Computed values

| formula | space group | theory | result |
|---|---|---|---|
| Ca₂Zn₂Ge | C2/m, no. 12 | DFT (r2SCAN) | Ca 3d partial density of states at the Fermi level per eV per Ca atom 0.44; Zn 3d partial density of states at the Fermi level per eV per Zn atom 0.006; Ge 4s partial density of states at the Fermi level per eV per Ge atom 0.015; Ge 4p partial density of states at the Fermi level per eV per Ge atom 0.27 |
| W₃CrB₃ | Cmcm, no. 63 | DFT (r2SCAN) | Im ε_inter at ħω = 3 eV 15; Im ε_inter at ħω = 5 eV 14 |
| Rh₄GaGe₃ | R3, no. 146 | DFT (r2SCAN) | volume-normalized absorption cross section of a small nanosphere in water (400–700 nm) 11 μm²/μm³; volume-normalized absorption cross section of a small nanosphere in water (700–1350 nm) 4.8 μm²/μm³ |
| Ba2Ge3Si | Fmmm | DFT (r2SCAN) | average QTAIM charge of Ba 1.24 e; average QTAIM charge of Ge -0.68 e; average QTAIM charge of Si -0.43 e |